Simulation summary

Pb2TiSnO6 [P4/mmm] was studied in LDA, where its hole effective mass (harmonic mean over directions) equals 0.450 m₀.
Within rev-vdW-DF2, GaB3N3As [Cm] (at 3 GPa) (remark: doubtful: the gap is so narrow that the bands may be inverted) is found to have a hole effective mass (harmonic mean over directions) of 0.384 m₀.